DFT results

Calculations on an unsupported 8-cation-layer (011) slab cleaved from ferroelectric o-ZrO2 (Pca21) (P ∥ c, OH⁻(ads) on the P+ face and H⁺(ads) on the P− face, 1 of each per 38 Å² cell) with HSE06 on r²SCAN+rVV10 geometries (remark: not checked against measurements; the bare film is only metastable) yield an energy change from the bare film (per pair of charges put on the faces, taking up H2O, negative if favorable) of -2.451 eV.